r2SCAN+rVV10 predicts that Y2Ti2O5S2 (space group I4/mmm) has a pressure derivative of the average refractive index (dn/dP) of -0.44 10⁻³ per GPa, a stress-optical constant C_max of 3.52 per TPa, a maximum acousto-optic figure of merit M2 for longitudinal waves of 0.32 10⁻¹⁵ s³/kg and a maximum n⁷p²/(ρv) for Brillouin scattering of 51.0 10⁻⁹ m² s/kg.
r2SCAN+rVV10 predicts that CuRbTeS₃ (space group P2₁3, no. 198) has a pressure derivative of the average refractive index (dn/dP) of 114.37 10⁻³ per GPa, a stress-optical constant C_max of 106.8 per TPa, a maximum acousto-optic figure of merit M2 for longitudinal waves of 359.59 10⁻¹⁵ s³/kg and a maximum n⁷p²/(ρv) for Brillouin scattering of 4260.9 10⁻⁹ m² s/kg.